formula & space group & method & remark & result \\
\hline
CeSrK₂Te₄ & P2/m & r2SCAN+rVV10 & - & n-type DOS effective mass 27 m_e; effective density of states at the conduction band edge at 300 K 3.6e+21 per cm³; gap to the next-higher conduction band 0.00 eV; m_h 1.1 m_e; effective hole mass for density of states calculations 1.8 m_e; hole effective density of states (Nv) at 300 K 5.8e+19 per cm³ \\
GaCuPtNi & F4̄3m & r2SCAN & elastically unstable & 11 component of the elastic stiffness tensor in Voigt notation 135 GPa; 12 component of the elastic stiffness tensor in Voigt notation 226 GPa; 44 component of the elastic stiffness tensor in Voigt notation 90.3 GPa \\
C₈H₁₃CdCl₂N₅O₄ & P1̄ & r2SCAN+rVV10 & - & effective hole mass for density of states calculations 13 m_e; hole effective density of states (Nv) at 300 K 1.1e+21 per cm³; energy separation ΔE to the next valence band 0.03 eV \\
OsRb₂F₈ & Imm2 & r2SCAN & - & magnetization M 0.00 μB per atom \\
NbRh2Al3 & P4/mmm & r2SCAN & - & product of resistivity and electron mean free path along the least favourable axis 19.0 ×10⁻¹⁶ Ω m² \\
Pd₄HfMg₃ & P4/mmm & r2SCAN & - & minimum magnesium–palladium bond distance d_min 2.74 Å; minimum hafnium–palladium bond distance d_min 2.80 Å \\
GaCo₇ & Fm3̄m & r2SCAN & - & nearest-neighbour Co–Co distance 2.51 Å; minimum cobalt–gallium bond distance d_min 2.51 Å \\
Co₃Y₅ & I4/mcm & r2SCAN & - & Bader partial charge averaged over Y sites 1.26 e; Bader partial charge averaged over Co sites -2.11 e \\
AuBa₃NaO₆ & R3̄c & r2SCAN & - & Ba 5p orbital occupancy per atom 5.9; mean energy of the filled barium 5p states measured from the valence band edge -10.62 eV; Au 5d orbital occupancy per atom 8.2; mean energy of the filled gold 5d states measured from the valence band edge -5.16 eV; O 2p orbital occupancy per atom 5.2; mean energy of the filled oxygen 2p states measured from the valence band edge -1.43 eV \\
Ni₄YAs₂ & R3̄m & r2SCAN & - & product of resistivity and electron mean free path along the least favourable axis 56.8 ×10⁻¹⁶ Ω m² \\
Sr2ZrIrO6 & I4/m & r2SCAN & - & CIE 1976 lightness 45; CIELAB red-green coordinate a* -2; color parameter b* -6; C* (CIELAB color) 7 \\
GaLaPo₂ & R3̄m & r2SCAN+rVV10 & - & electron effective mass in the ab plane 0.41 m_e; electron mass parallel to the c-axis 0.92 m_e \\